Computed values

rutile SnO2 (P42/mnm), N on O's site, charge 0, spin 1/2, about C2v symmetry, nucleus: Sn with 5 O at 2.05 to 2.08 Å and 1 N at 2.11 Å, 2.11 Å from the atom with the most spin, mean of 2 alike | HSE06 (remark: the isotropic part lacks core polarization) | a_iso(¹¹⁹Sn) 350 MHz | anisotropic ¹¹⁹Sn hyperfine coupling constant b (A∥ = a + 2b) 10.1 MHz